Computed values

Formula & Space group & Functional & Result \\
\hline
Sr$_3$CoScO$_6$ & R$\bar{3}$c & r2SCAN+U & hole mass (in the ab plane) 4.0 m_e; hole mass (along c) 3.3 m_e \\
C5H4MgN2O5 & P21 & r2SCAN+rVV10 & elastic constant (C46) -0.6 GPa \\
K2AgMnBr5 & Cmc21 & r2SCAN+U+rVV10 shifted to the HSE06 gap & refractive index at long wavelengths 1.84; electronic permittivity 3.37; refractive index at 589 nm 1.88; birefringence at long wavelengths 0.011; birefringence at 589 nm 0.013; Abbe number 29 \\
Eu$_2$O$_2$S & P$\bar{3}$m1 & r2SCAN & bulk modulus 103 GPa \\
Cs$_4$NpF$_{10}$ & I4/m & r2SCAN+U & mean Bader charge (Cs) 0.93 e; mean Bader charge (Np) 3.21 e; mean Bader charge (F) -0.69 e \\
C$_{20}$H$_{18}$OS & P2$_1$ & r2SCAN+rVV10 & mean electron mass 3.90 electron masses \\
ScZr$_2$In & Cmcm & r2SCAN & energy of formation -0.27 eV per atom \\
LiBa$_3$RuIrO$_9$ & P6$_3$mc & r2SCAN & quadrupole coupling size (Ru) 21.2 MHz; highest NQR line (Ru) 6.37 MHz \\
Hf$_2$TiNi$_9$ & P4/mmm & r2SCAN & interband ε2 (3 eV) 27; interband ε2 (5 eV) 7.2 \\
NaPd$_2$Ge$_2$ & I4/mmm & r2SCAN & mean Bader basin volume (Na) 9.2 Å³; mean Bader basin volume (Pd) 21.4 Å³; mean Bader basin volume (Ge) 20.2 Å³ \\
CuPS & Pnma & r2SCAN & energy of formation -0.30 eV per atom \\
Ce$_7$BBr$_{12}$ & R$\bar{3}$ & r2SCAN+U & electrons per atom (filled shells, Br 4p) 5.3; band centre from the valence band top (filled shells, Br 4p) -4.94 eV \\
Mg$_2$Pt$_9$Bi & P4/mmm & r2SCAN & field gradient Vzz (Mg) -0.12 ×10²¹ V/m²; field gradient's asymmetry (Mg) 0.00; quadrupole coupling size (Mg) 0.567 MHz; highest NQR line (Mg) 0.170 MHz; field gradient Vzz (Bi) 19.9 ×10²¹ V/m²; field gradient's asymmetry (Bi) 0.00 \\
Ca$_6$Au$_3$Ge$_5$ & Cm & r2SCAN & states at Fermi level with spin-orbit coupling 0.37 per eV per atom \\
EuAtCl & Pnma & r2SCAN+rVV10 & sizes of spin moments (with spin-orbit coupling, Eu) 6.87 μB; net spin moment (with spin-orbit coupling) 6.98 μB per formula unit \\
BaHfS$_3$ & R$\bar{3}$ & r2SCAN+rVV10 shifted to the HSE06 gap & refractive index at long wavelengths 2.40; electronic permittivity 5.76; refractive index at 589 nm 2.54; birefringence at long wavelengths 0.020; birefringence at 589 nm 0.028; Abbe number 12 \\